DFT results

CoIr (No. 123) / PET-OMat-S (machine-learned potential) / GH 146.4 GPa / Young's modulus E in the Hill approximation 360.1 GPa / isotropic Poisson ratio (VRH) 0.230 / vL (polycrystal) 5.025 km s⁻¹ / transverse wave speed cT in a polycrystalline solid 2.976 km s⁻¹ / θD^el 421.6 K